## sodium tin oxide (Na₂Sn₂O₅) in C2/m
HSE results
calculated minimum direct band gap: 2.786 eV

## SnGeSTe in Pm, uniaxial strain ∥ [010]: +1.5%
r2SCAN0 results
calculated minimum direct band gap: 1.679 eV